Al5InAs2P4 (P1) by PBE (remark: doubtful: it includes the strain energy of another functional's geometry) → mixing energy relative to Al₅InP₆ and Al₅InAs₆ in the Cm structure 3.861 meV atom⁻¹